First-principles data

## LaYInGa (F4̄3m, no. 216)
r2SCAN meta-GGA results
L* value: 83
CIELAB a* (+ red, − green): 0.00
b* (CIELAB color): 0.00
metric chroma C*ab: 1

## Sc₃AgC (Pm3̄m, no. 221)
r2SCAN meta-GGA results
L* value: 75
CIELAB a* (+ red, − green): -7
b* (CIELAB color): -1
metric chroma C*ab: 8